With r2SCAN+rVV10, we obtain for NiCp2 adsorbed on α-cristobalite SiO2(101) with 4.9 single silanols per nm² (coverage 0.61 per nm², intact) a min. nonbonded d(C···H), C in adsorbate, H in surface of 2.43 angstrom and a largest change in nickel-carbon bond length on adsorption of -0.029 angstrom.